Computed values

Compound  Space group  Case  Functional  Result
Al4CuIr  I422  nickel substitutional on iridium, substituted fraction x = 1/4  PBE  density of states within about 0.4 eV of the Fermi level 0.390 states/eV per atom
Al3In2AsSb4  Cm  neutral vacant antimony site (site 2 of 4), relative to the pure elements, supercell of 30 atoms  PBE  formation energy 2.88 eV